Simulation summary

DD-PBE0 on HSE06 geometries predicts that Hg on Si's site in beta-Si3N4 (P63/m) (charge +1, spin 3/2, about C1 symmetry) (remark: the ground state is unsure) has a total net spin on mercury atoms of 0.13 electrons, a total net spin on nitrogen atoms of 2.86 electrons and a total net spin on silicon atoms of 0.00 electrons.